RPBE gives Ta diffusion along the Σ13 (31-40)[0001] symmetric tilt grain boundary in hcp Ru (remark: the same calculation in r2SCAN missed its lab check) a Q along [0001] (formation + migration) of 3.04 eV and a Q along [5-720] (formation + migration) of 3.35 eV.